Simulation summary

compound  space group  case  method  result
Hf5InLa3Se3S10  C2/m  -  DFT-r2SCAN  theoretical density 6.13 g/cm³; signed distance to the hull of all other phases (positive above) 13 meV per atom; cohesive energy per atom 5.69 eV per atom; DOS at the Fermi level 0.26 per eV per atom
Mo5AgBa4O20  P-1  -  r2SCAN+U  net magnetic moment μ 0.00 μ_B/atom
SnCa5S6(0001) surface  P-3m1  -  r2SCAN+rVV10  IP 5.50 eV
nickel digermanide (NiGe2)  P4/mbm  (112) surface plane, ISPIN = 1  DFT-r2SCAN  surface energy γ 0.87 J/m2